1. AgNO3 [R-3c], Hg substituting for Ag, 1 in 6: LDA (remark: doubtful: the moment doesn't fit the electron count, so bands are partly filled on this k-mesh) cell spin magnetic moment 0.798 μ_B, maximum atom-resolved spin moment 0.457 μ_B